formula; system; theory; remark; ΔE_ads (negative means binding) [eV]
ZrCl4 adsorbed on amorphous SiO2 with 4.1 Si-CH3 per nm²; coverage 0.69 per nm², intact; ωB97M-V//r2SCAN+rVV10; "not checked against measurements; one small patch, and a learned potential made the glass; at best metastable, as a reacted form is lower in r2SCAN+rVV10"; -1.08
trisilylamine adsorbed on Si(100)-(2×1), with one OH and one H on each dimer, and every OH on the same side of the row; molecular adsorption, coverage 0.85 nm⁻²; RPBE-D3//r2SCAN+rVV10; not checked against measurements; -0.50
MeNHNH2 adsorbed on hydroxylated α-Al2O3(0001), with 15.3 bridging OH per nm²; molecular adsorption, coverage 0.73 nm⁻²; ωB97M-V//r2SCAN+rVV10; not checked against measurements; -0.72
GaCl₃ on fluorinated monoclinic HfO₂(1̄11) with 18.3 F/nm²; molecular adsorption, coverage 0.76 nm⁻²; rev-vdW-DF2//r2SCAN+rVV10; "not checked against measurements; counts from the monomer, though the vapour can be largely dimers; the surface is metastable, as it has a lower form; a bond of the surface opens"; -0.67